- O3-NaScO2, (0001) plane strained biaxially by +4.5%, remaining dimensions unchanged: rSCAN energy difference ΔE with respect to the unstrained lattice 47.74 meV/atom, mean in-plane stress σ∥ (positive = tensile) 13.55 GPa
- SnSi2O6 (C2), under 8 GPa: AM05 atomic volume 12 Å³/atom